Task: estimate the PBEsol + a wind-force scattering model result for the migration of a substitutional Si impurity atom into a neighboring V_Ru in Ru (#194) (migration path of 2.64 Å, initial-to-final site vector (0.33, 0.67, 0.5) in crystal coordinates) (remark: the same calculation in r2SCAN missed its lab check; its sign is often wrong in transition metals).
Answer: electron-wind coefficient K, the wind's effective charge times the resistivity (negative if pushed along the electron flow) (current along the jump) 93 μΩ cm

Task: estimate the scalar-relativistic MP2 result for an isolated pair of neutral Li and Be atoms (lowest electronic state found, classical scattering by the repulsive part of the potential, by centre-of-mass energy) (remark: not checked against measurements).
Answer: momentum-transfer cross section (at 100 eV) 0.689 Å², momentum-transfer cross section (at 300 eV) 0.269 Å² and momentum-transfer cross section (at 1000 eV) 0.0692 Å²

Task: estimate the DFT (PBEsol) result for perovskite SrTiO3 ((110) film at -3% biaxial strain, space group Imm2, pseudocubic axes a ≤ b) (remark: the same calculation in r2SCAN+rVV10 missed its lab check; functionals disagree on whether it's polar; the cell is polar, so this may be a frozen ferroelectric's response; r2SCAN+rVV10 missed a lab check of how strain shifts anatase's soft mode; omits the quantum motion that keeps real SrTiO3 non-polar).
Answer: soft-mode frequency along a 72 cm-1, soft-mode frequency along b 72 cm-1, soft-mode frequency along c 165 cm-1, soft-mode share of the ionic permittivity along a 0.29, soft-mode share of the ionic permittivity along b 0.27 and soft-mode share of the ionic permittivity along c 0.46

Q: What does r2SCAN+rVV10//rev-vdW-DF2 give for gaseous Co2(CO)8 in the saturated vapor over solid Co2(CO)8 (molecular crystal, space group P21/m, Z = 4 in the primitive cell) (remark: the same calculation in rev-vdW-DF2 missed its lab check on differences between like compounds; melting and decomposition are ignored)?
A: The mole fraction (at the temperature where the vapor pressure is 1 Torr) is 1.

Q: What does B2GP-PLYP-D3(BJ)//ωB97X-D3(BJ) give for the Ga–I bond in gas-phase GaI (remark: not checked against measurements)?
A: The bond dissociation energy at 0 K is 3.51 eV.

Q: What does PBEsol on rescaled r2SCAN geometries give for a free-standing 0.21 nm thick (0001) film of VSi2 (P6222) (1 atomic layer, 300 K, current along [11-20]) (remark: not checked against measurements)?
A: The ballistic conductance per width (Fermi level shifted by -0.2 eV) is 4.70 G₀/nm, the ballistic conductance per width (Fermi level shifted by -0.1 eV) is 4.38 G₀/nm, the ballistic conductance per width (Fermi level shifted by +0.1 eV) is 3.18 G₀/nm and the ballistic conductance per width (Fermi level shifted by +0.2 eV) is 3.42 G₀/nm.

Q: What does HSE06 on r2SCAN geometries give for an O atom (bonded to 3 Ga at 1.88 to 1.96 Å) in amorphous Ga-Zn-O with Ga:Zn = 5:1 (no defects, quench #2) (remark: such values missed their lab check; a learned potential made the glass)?
A: The quadrupole coupling C_Q of ¹⁷O is 6.29 MHz.

Q: What does PBEsol on r2SCAN+rVV10 geometries give for a (111) slab in vacuum with 5 cation layers cut from bulk rhombohedral HfO2 (space group R3) (indexed on a 5.1 × 5.1 × 5.1 Å cell, with 2 H2O taken up on each face per 44 Å² cell, faces named by its polarization as cut) (remark: not checked against measurements)?
A: The energy of the crystal that it was cut from relative to the bulk monoclinic (P21/c) phase is 192.5 meV per cation.

Task: estimate the ωB97M-V//ωB97X-D3(BJ) result for the reaction of Ga(CH3)3 with N2H4 to form Ga(NH2NH)(CH3)2 and CH4 in the gas phase.
Answer: Eckart tunneling factor at the highest transition state (100 °C) 6.8, Eckart tunneling factor at the highest transition state (200 °C) 2.9, Eckart tunneling factor at the highest transition state (300 °C) 2 and Eckart tunneling factor at the highest transition state (400 °C) 1.6

Q: What does r2SCAN+rVV10 give for MoCl5 adsorbed on a full inhibitor layer of bis(dimethylamino)dimethylsilane (bound by SiMe2(NMe2)2 + H* → SiC4H12N* + C2H7N; 2.0 per nm²) on a-TiO2 (4.1 OH/nm²) (in-plane cell area 1.46 nm²) (remark: one patch of a glass that a learned potential made; the adsorbed precursor is ionized, so this holds only at about one per cell)?
A: The shortest distance from the molecule's Cl to the surface's Ti is 3.34 Å, the height of the precursor's Mo above the undisturbed layer's top heavy atom is 0.0 Å and the net Bader charge of the adsorbed molecule is -0.46 e.

Q: What does B2GP-PLYP-D3(BJ)//ωB97X-D3(BJ) give for the gas-phase dissociative ionization e⁻ + SiCl2(NEtMe) → SiCl(NEtMe) + Cl⁺ + 2 e⁻ (remark: not checked against measurements)?
A: The thermochemical threshold energy at 0 K is 15.56 eV.

Q: What does r2SCAN+rVV10 give for the band of the rock of CH3 bonded to Si (mixed with the bend of NH bonded to two Si; the 3rd highest in wavenumber of 3 such; 2 modes per cell) at the reacting site after the step N-H* + SiMe3Cl → N-SiMe3* + HCl on β-Si3N4(0001) covered with NH2 (6.0 nm⁻²) and NH (6.0 nm⁻²) (1.5 nm² per periodic cell) (remark: not checked against measurements; the product may have lower forms; less sure, as it couples to atoms that were held)?
A: The infrared intensity (per cell, field normal to the surface) is 0.5 km/mol.